Calculations on a near-interface Ga dangling bond (three N neighbours) with an extra F, Si₃N₄ on polar-face GaN (0.6 Å into the GaN from interface 1, the Ga face, (0001), of GaN against Si3N4) with r2SCAN meta-GGA (remark: one site in one model; the site was built around H, so may be tight; a lower structure may be missing; the passivant also bonds to other atoms; not checked against measurements) yield a binding energy Eb referenced to an isolated F atom, positive for a bound state, with the defect charge unchanged at 0 of 6.33 eV and a F binding energy Eb (free-atom reference, positive if bound, EF at GaN midgap) of 5.55 eV.